crystal  symmetry  case  theory  remark  result
trigonal SrAu2AgZn2(10-10) slab  P-3m1  15.4 Å thin film  PBEsol  -  density of states within about 0.2 eV of the Fermi energy 0.374 states/eV per atom
ε-indium monoselenide  P-6m2  Cd(Se) center (site 1 of 2), 1 out of 16  HSE06+D3(BJ)  doubtful  substitutional energy 3.03 eV